First-principles data

According to DFT-HSE06, C replacing O (C_O) in monoclinic ZrO₂ (charge -1, spin 1/2, on the O site with 4 Zr at a mean 2.21 Å, about C1 symmetry, nucleus: Zr with 6 O at 2.10 to 2.25 Å and 1 C at 2.24 Å, 2.24 Å from the atom with the most spin) (remark: this charge is never the stable one; the isotropic part lacks core polarization) has a ⁹¹Zr dipolar hyperfine term T (A∥ = a_iso + 2T) of 0.55 MHz.